Calculated properties

TiVSiGe in Pm by PBEsol → enthalpy of formation -0.42 eV/atom
PtCo$_{2}$NiSi$_{4}$ in Pm by PBE → enthalpy of formation -0.58 eV/atom
PdPt$_{2}$S$_{3}$ in Cmc2$_{1}$ by PET-MAD-S 1.6 (machine-learned potential) → enthalpy of formation -0.28 eV/atom
CsPbSnCl$_{5}$ in Fmmm by LDA (remark: doubtful: it includes the strain energy of another functional's geometry) → enthalpy of formation -1.49 eV/atom
LiTiCo6C2 in P4/mmm by r2SCAN (remark: doubtful) → enthalpy of formation -0.03 eV/atom
Ni$_{2}$TlSe$_{2}$ in I4/mmm by PBE → enthalpy of formation -0.27 eV/atom
ordered PtS$_{0.5}$Se$_{1.5}$ in P$\bar{1}$ by PBE (remark: doubtful: it includes the strain energy of another functional's geometry) → enthalpy of formation -0.34 eV/atom
Lu$_{2}$FeCoC$_{2}$ in Pmmm by PET-OMat-S (machine-learned potential) → enthalpy of formation -0.35 eV/atom